Calculated properties

compound  symmetry  case  theory  remark  result  experimental value
FeB-type HfSi  Pnma  +1.5% biaxial strain in the (001) plane  AM05  -  density of states within about 0.2 eV of the Fermi level 0.223 states/eV per atom  -
α-quartz SiO₂  P3₂21, #154  (0001) biaxial strain, ε = +2.4%  GGA-PBEsol  -  strain normal to the (0001) plane -0.319 %  -
tetragonal HgCdBr₄  P4̄m2, #115  (001) biaxial strain, ε = +2%  PBE+D3  -  volume 34.1 Å³/atom  -
SnS₂  -  2D form  GGA-PBEsol  without LO-TO splitting  highest zone-center phonon frequency 357 cm-1  -
tetragonal CuBiSeO  P4/nmm, #129  pressurized to 4 GPa  DFT-LDA  -  lowest optical phonon at the zone centre (negative if imaginary) 65.92 cm⁻¹  -
rhombohedral Re₃MoS₄Te₄  R3m, #160  +3% biaxial (0001) strain at constant perpendicular cell length  GGA-PBE  -  density of states within about 0.4 eV of the Fermi level 0.277 states/eV per atom; energy relative to the unstrained cell 18.59 meV/atom; mean in-plane stress, positive in tension 4.193 GPa  -
MoSeTe  R3m  -  PBE+D3(BJ)  -  formation energy -0.46 eV/atom  -
trigonal GaIn₂ScN₄  P3m1, #156  -  GLLB-SC  -  hole mass (harmonic mean over directions) 0.620 m_e  -
BaCaSn2O6  P4/mmm  -  GGA-PBE  doubtful  hole mass (harmonic mean over directions) 1.924 m_e  -
rhombohedral Ta₂CSi  R3̄m, #166  -  PET-MAD-S 1.6 (machine-learned potential)  -  elastic constant C44 87.24 GPa; Poisson's ratio (Hill average) 0.326; longitudinal speed of sound in a polycrystal 5.094 km/s; transverse speed of sound in a polycrystal 2.591 km/s; elastic Debye temperature 360.9 K  -
orthorhombic VWSi₂  Pmc2₁, #26  -  GGA-PBE  -  net magnetic moment 0.18 μB/atom  -
orthorhombic Al₄GaSb₅  Imm2, #44  -  HSE06@PBE  -  calculated band gap 1.50 eV  Al0.8Ga0.2Sb (alloy, F-43m): band gap 1.49 eV (300 K, cast ingot, p-type 8.6e17 to 2.8e18 cm-3, optical)
rhombohedral BAl₄As₃Sb₂  R3m, #160  -  PET-OMat-S (machine-learned potential)  -  bulk modulus 60 GPa  -
rhombohedral Ag₂Sb  R3̄m, #166  -  PET-OMAD-S (machine-learned potential)  -  bulk modulus 83 GPa  -
tetragonal NbAlPb₂O₆  P4/mmm, #123  -  SevenNet-0 (machine-learned potential)  -  shear modulus (Hill average) 86.44 GPa; Young's modulus (Hill average) 221.5 GPa; elastic constant C11 303.2 GPa; elastic constant C12 107.1 GPa; elastic constant C13 114.1 GPa; elastic constant C33 246.9 GPa  -
TiTa2Al9  Fmmm  -  vdW-DF-C09  -  calculated band gap 0.00 eV  -
GaAl5N6  P3m1  -  GGA-PBEsol  -  calculated smallest direct gap 3.419 eV  -
L12 AuFe₃  -  -  GGA-PBE  -  lowest optical phonon at the zone centre (negative if imaginary) 124.7 cm⁻¹  -
monoclinic AlIn₃N₄  Cm, #8  -  RPBE  -  volume 15.1 Å³/atom  -
SnO  -  sheet, +2.4% uniaxial strain along a shortest lattice vector  PET-OMAD-S (machine-learned potential)  -  lowest optical phonon at the zone centre (negative if imaginary) 108.0 cm⁻¹  -
Be3Cd2Zn2Se7  R3m  -  GGA-PBEsol  -  hole mass (harmonic mean over directions) 0.451 m_e  -
KCdBi  P4/nmm  -  GGA-PBEsol  -  bulk modulus 22 GPa  -
rhombohedral HfFe₂CaO₆  R32, #155  -  PET-OMat-S (machine-learned potential)  -  lowest optical phonon at the zone centre (negative if imaginary) -211.7 cm⁻¹  -
CoWP  Pnma  +1% uniaxial strain along [010]  AM05  -  density of states within about 0.4 eV of the Fermi level 0.601 states/eV per atom  -
tetragonal TaAlO₄  P4̄m2, #115  -  GW (G₀W₀@PBE)  -  calculated band gap 4.63 eV  -
orthorhombic NbTa₅C₆  Cmmm, #65  -  RPBE  -  density of states within about 0.4 eV of the Fermi level 0.310 states/eV per atom  -
hexagonal Na₃Sb  P6₃/mmc, #194  at the lattice parameters of Na₃As  DFT-LDA  -  calculated smallest direct gap 0.925 eV  unstrained Na3Sb (α, P63/mmc): band gap 1.1 eV
monoclinic SnZrSr₂O₆  C2/m, #12  -  DFT-LDA  doubtful: it includes the strain energy of another functional's geometry  formation energy -3.19 eV/atom  -
rhombohedral Cr₂YLaO₆  R3, #146  pressurized to 5 GPa  GGA-PBE  -  lattice constant a 5.466 Å; lattice constant c 13.05 Å; density 6.310 g/cm³; mean distance to the nearest neighbour 2.029 Å  -
orthorhombic AlGaP₂  Pmc2₁, #26  -  PET-OMat-S (machine-learned potential)  -  volume 20.9 Å³/atom  -
tetragonal AuInO  P4/mmm, #123  -  MACE-MPA-0 (machine-learned potential)  -  formation energy -0.03 eV/atom  -
Si2P2O  Cmc21  +2% biaxial strain in the (001) plane, other dimensions held  PBE+D4  -  calculated smallest direct gap 1.612 eV  -